DFT results

Q: What does DFT-LDA give for a substitutional Ta impurity at the Al site (13-fold site) in Al2Fe3Si3 [No. 2] (sublattice concentration 1/8) (remark: doubtful: it includes the strain energy of another functional's geometry)?
A: The substitution energy E_sub is 1.6 eV.

Q: What does HSE12s give for a 2D form of ordered W0.5Mo0.5SSe (remark: doubtful)?
A: The electron affinity χ is 3.6 eV.

Task: estimate the GGA-PBEsol result for a neutral H interstitial in Pt2Nb3Ti4 [No. 164] (36-site supercell).
Answer: DOS within ~0.4 eV of EF 0.688 states/eV per atom

Q: What does MACE-MPA-0 (machine-learned potential) give for KBiSe2 [R3m]?
A: The bulk modulus K is 31 GPa.

Q: What does WC give for the (001) surface of BaPd4Ge4 [I4/m] (4.8 Å film) (remark: doubtful: it includes the strain energy of another functional's geometry)?
A: The surface energy γ is 0.8 J/m^2.

Task: estimate the GW (G0W0 from PBE) result for ordered Rb0.5K0.5HI2 [No. 97].
Answer: computed bandgap 5.6 eV

Q: What does GGA-PBEsol give for ordered Ga0.75Al0.25N(11-20) surface [No. 160] (d_slab = 6.3 Å)?
A: The computed bandgap is 1.8 eV.
When Ga0.75Al0.25N (alloy) is measured, the optical gap is 4.2 eV (film, nanostructure, 10 K, approximate absorption edge, waveguide layer in GaN quantum dot heterostructure, photoluminescence excitation).

Task: estimate the r2SCAN+rVV10 result for a neutral vacancy on the S sublattice (site 2 of 3) in ordered GeS0.375Se0.5Te0.125 [No. 6] (relative to the pure elements, supercell of 32 atoms).
Answer: formation energy 2.5 eV

Task: estimate the HSE result for a substitutional As impurity at the Sn site in SnIn2Ba5 [No. 69] (sublattice concentration 1/4).
Answer: DOS within ~0.4 eV of EF 0.831 states/eV per atom

Q: What does SevenNet-l3i5 (machine-learned potential) give for a neutral Co vacancy (site 3 of 4) in TaNb2MoCo8 [Cm] (36-atom cell, from the pure elements)?
A: The formation energy is 1.3 eV.

Task: estimate the mBEEF result for a neutral K interstitial in KTlAu2Te2 [P-3m1] (24-atom cell).
Answer: DOS within ~0.4 eV of EF 0.164 states/eV per atom

Task: estimate the GGA-PBEsol result for a substitutional Ga impurity at the Si site (site 2 of 2) in α-SrSiO3 [No. 15] (sublattice concentration 1/6).
Answer: total spin moment per cell 1 Bohr magnetons and largest local magnetic moment (spin contribution) 0.172 Bohr magnetons

Task: estimate the PBEsol+D3(BJ) result for a sheet of MgGeO3 [P21/m] (2 layers).
Answer: valence band maximum below the vacuum level 7.8 eV

Q: What does GGA-PBEsol give for a substitutional Ag impurity at the vanadium site in A15 SnV3 [No. 223] (sublattice concentration 1/24)?
A: The DOS within ~0.4 eV of EF is 1.115 states/eV per atom.

Q: What does GGA-PBEsol give for ScLuO2 [No. 166]?
A: The computed bandgap is 0.0 eV.

Q: What does r2SCAN+D3(BJ) give for RhTiGe [No. 194]?
A: The DOS within ~0.2 eV of EF is 0.577 states/eV per atom.

Task: estimate the r²SCAN result for Se substituting for O (4-fold site) in Pb3O4 [Pbam] (1 in 16).
Answer: substitution energy E_sub 2.2 eV

Q: What does HSE03 give for ordered Hf2CSi0.5Ge0.5(11-20) surface [No. 187] (d_slab = 4.9 Å)?
A: The DOS within ~0.2 eV of EF is 0.584 states/eV per atom.

Q: What does HSE give for a neutral native Ac interstitial in AcNaTe2 [No. 166] (28-site supercell) (remark: doubtful)?
A: The total spin moment per cell is 3 Bohr magnetons.

Task: estimate the MS-PBEl result for Pt2Se3S [C2/m].
Answer: DOS within ~0.4 eV of EF 0.233 states/eV per atom

Q: What does HSE give for ordered Zn0.5Cd0.5SnAs1.5Sb0.5 [No. 1]?
A: The computed bandgap is 0.3 eV.

Q: What does PET-MAD-S 1.6 (machine-learned potential) give for a neutral Ge-on-Al antisite defect in Al3AuCa3Ge2 [No. 157] (relative to the pure elements, supercell of 27 atoms)?
A: The formation energy is 0.6 eV.

Q: What does GGA-PBEsol give for a substitutional Ge impurity at the Mg site (6-fold site) in Nb6Mg3O11 [No. 164] (sublattice concentration 1/6)?
A: The substitution energy E_sub is 4.3 eV.

Q: What does TASK give for a neutral O vacancy (next to 2 Al and 2 Zr) in Al4ZrTiO10 [Amm2] (48-atom cell)?
A: The computed widest DOS gap near the Fermi level EF is 2.718 eV and the computed gap between the highest occupied and lowest unoccupied levels is 1.399 eV.